Simulation summary

Task: estimate the r2SCAN-D4//ωB97X-D3(BJ) result for the dissociation of gaseous Ni(CO)₂ into Ni(CO) and CO (remark: not checked against measurements).
Answer: ΔE_diss(0 K) 2.28 eV

Q: What does r2SCAN+rVV10 give for amorphous InGaZnO₄ bearing 6.9 OH per nm², with adsorbed XeF₂ (0.86 intact molecules per nm²) (remark: one small patch, and a learned potential made the glass; the surface is metastable, as it has a lower form; at best metastable, as a reacted form is lower in r2SCAN+rVV10)?
A: The shortest O-H···F hydrogen bond length, from surface H to acceptor F is 1.93 Å and the largest Δd(Xe-F) on adsorption is 0.037 Å.

Task: estimate the RPBE//r2SCAN+rVV10 result for tetrakis(dimethylamido)zirconium adsorbed on TiN(111), with a full layer of O in the places of the next N, and H on one O in three (0.93 nm² cell) (remark: not checked against measurements; a lower, reacted state exists).
Answer: adsorption energy for molecular (undissociated) adsorption, negative if favorable 0.26 eV

Q: What does r2SCAN on r2SCAN+rVV10 geometries give for a surface Mo atom (bonded to 2 H, O and 10 Mo, and to B of the adsorbate; 1.1 Å below the adsorbate-free surface's top heavy atom) beside reacted B2H6 (split into B2H5 (on Mo and O) and H (on Mo)) on Mo(110) surface with a 1/2 ML (2×1) oxygen overlayer in threefold sites (at a coverage of 0.89/nm²) (remark: other products may be lower)?
A: The ground-state Bader charge of Mo is 0.46 e and the Bader charge on core-ionised Mo, counting the hole's positive charge is 0.00 e.